{"compound": "ZrPt7", "space_group": "Fm-3m", "method": "r²SCAN", "unit-cell parameter a [Å]": 7.975, "mass density [g cm⁻³]": 19.08, "average distance from each atom to its closest neighbor [Å]": 2.820, "minimum distance from Pt to its nearest neighbors [Å]": 2.820, "maximum first-shell Pt–neighbour separation r_max [Å]": 2.820}